Simulation summary

Crystal & Case & Theory & Remark & Result \\
\hline
a free-standing (110) film of 5 cation layers cut from tetragonal (P42/nmc) HfO2 & indexed on a 3.6 × 3.6 × 5.2 Å cell, bare, held to its symmetry & one-shot HSE06 on r2SCAN+rVV10 orbitals and geometries & this method missed its lab check; keeps its phase only while its symmetry is held; the k-mesh can miss a band edge & ionisation energy from the bulk band edge (mean of both faces) 8.99 eV \\
free-standing Hf0.5Zr0.5O2 slab (parent phase: non-polar orthorhombic Pbcn, orientation: (111), cation layers: 2) & hkl relative to a 4.9 Å × 5.7 Å × 5.2 Å cell, alternating Hf and Zr cation planes, unpassivated & one-shot HSE06 on r2SCAN+rVV10 orbitals and geometries & not checked against measurements; the film left that phase as it relaxed, and what it became depends on the search; the k-mesh can miss a band edge & ionisation energy (mean of both faces) 7.94 eV; Eea averaged over the two sides 2.16 eV; theoretical band-gap energy (counting any surface states) 5.78 eV \\
a free-standing (010) film of 6 cation layers cut from monoclinic (P21/c) ZrO2 & with 2 HF taken up on each face per 27 Å² cell & HSE06 on r2SCAN+rVV10 geometries & not checked against measurements; sensitive to the arrangement of H; the k-mesh can miss a band edge & ionisation energy (mean of both faces) 8.47 eV; Eea averaged over the two sides 3.07 eV; theoretical band-gap energy (counting any surface states) 5.40 eV \\